Q: What does r2SCAN with HSE06 band edges give for WSi2 on Ga2AsSb(110) (remark: this method failed a lab check: a barrier's change between two contacts on one III–V crystal; this method failed a lab check: a barrier's change between two nitrides or other such compounds on Si or Ge)?
A: The n-type Schottky barrier height is 0.0651 eV and the p-type Schottky barrier height is 0.346 eV.

Q: What does r2SCAN+rVV10 with HSE06 band edges give for LuS(100) [Fm-3m]/AlGaN2(010) [Pmc21] [wurtzite (10-10)], fit 4 (remark: this method failed a lab check: a barrier's change between two metals on one substrate)?
A: The n-type Schottky barrier height is 1.55 eV and the p-type Schottky barrier height is 2.84 eV.

Q: What does r2SCAN+rVV10 with HSE06 band edges give for HfN(100) [Fm-3m]/AlN(10-10) [P63mc] (remark: this method failed a lab check: a barrier's change between two metals on one substrate)?
A: The n-type Schottky barrier height is 2.28 eV and the p-type Schottky barrier height is 3.36 eV.

Q: What does r2SCAN+rVV10 with HSE06 band edges give for PtIn2(110) [Fm-3m]/SrSe(100) [Fm-3m] (remark: this method failed a lab check: a barrier's change between two metals on one substrate)?
A: The n-type Schottky barrier height is 0.966 eV and the p-type Schottky barrier height is 1.97 eV.

Task: estimate the r2SCAN+rVV10 with HSE06 band edges result for 1L GaS on an Au(111) electrode (remark: this method failed a lab check: a barrier's change between two contacts, against spectra).
Answer: n-type Schottky barrier height 0.866 eV and p-type Schottky barrier height 2.41 eV

Q: What does r2SCAN+rVV10 with HSE06 band edges give for PtGe2(010) [Pnnm]/HfO2(11-1) [P21/c] (remark: this method failed a lab check: a barrier's change between two metals on one substrate)?
A: The n-type Schottky barrier height is 2.04 eV and the p-type Schottky barrier height is 3.62 eV.

Q: What does r2SCAN+rVV10 with HSE06 band edges give for Ta(110) on TiO2(101) (anatase structure)?
A: The n-type Schottky barrier height is 0.00278 eV.

Task: estimate the r2SCAN+rVV10 with HSE06 band edges result for Co2Si(100) [Pnma]/CaS(100) [Fm-3m] (remark: this method failed a lab check: a barrier's change between two metals on one substrate).
Answer: n-type Schottky barrier height 1.25 eV and p-type Schottky barrier height 2.15 eV